Simulation summary

unsupported 5-cation-layer HfO$_2$ (111) slab cleaved from the centrosymmetric orthorhombic Pbcn phase, indexed on a 4.9 × 5.7 × 5.2 Å cell, at -3% biaxial strain, bare | r2SCAN+rVV10 (remark: not checked against measurements; the film left that phase as it relaxed, and what it became depends on the search) | surface excess energy per unit area, averaged over both sides and referenced to the equally strained crystal: 1.370 J/m2 | total energy minus that of the strain-free bulk P21/c structure: 571.7 meV per cation | magnitude of the vacuum-level offset between the two faces: 0.00 eV
the gas-phase dissociative ionization e⁻ + Mo(MeCp)(CO)2(NO) → Mo(MeCp)(CO)(NO)⁺ + CO + 2 e⁻ | r2SCAN-D4//ωB97X-D3(BJ) (remark: not checked against measurements; the double hybrid and the other functionals disagree) | thermochemical threshold E$_{th}$(0 K): 9.41 eV
amorphous SiO2 of low density, one CO molecule, at one cell's bottleneck, in a ring of 9 Si and 9 O atoms, centred 2.6 Å from the nearest atom of the undisturbed glass, closest contact C to O 2.75 Å | r2SCAN+rVV10 (remark: not checked against measurements; the glass is a bond-switching model) | energy barrier for permeation from the gas phase to the highest saddle point on the most favourable path through the glass: -0.09 eV | energy barrier for diffusion along the easiest path through the glass (highest point minus lowest-energy site): 0.20 eV | zero-point contribution to the permeation barrier: 0.03 eV
bare Ru(0001), reaction [C5H6O2]H* + Hf(NMe2)4 → [C5H6O2]Hf(NMe2)3* + HNMe2 (Hf(NMe2)4 = tetrakis(dimethylamido)hafnium) at a full inhibitor layer of acetylacetone (enol) (bound by Hacac → C5H7O2* + ½ H2; 2.5 per nm²), less one molecule per cell,, 1.57 nm² cell | r2SCAN+rVV10 (remark: not checked against measurements; a higher saddle may lie on the way; an unconfirmed saddle) | transition-state energy relative to the separated reactants: -0.81 eV | activation barrier from the adsorbed state: 0.24 eV